DFT results

| Formula | System | Theory | Remark | Fermi level, counted upwards from the conduction band minimum, at which the ion takes two electrons and parts into a neutral O vacancy and a distant ion (charge +1) [eV] |
|---|---|---|---|---|
| F on O's site in amorphous InGaZnO4 | at an O site originally bonded to Ga at 1.82 Å, Zn at 2.01 Å, In at 2.11 Å | DD-PBE0 | a learned potential made the glass; not checked against measurements; one site in one model; includes a lasting rearrangement of the glass | -0.07 |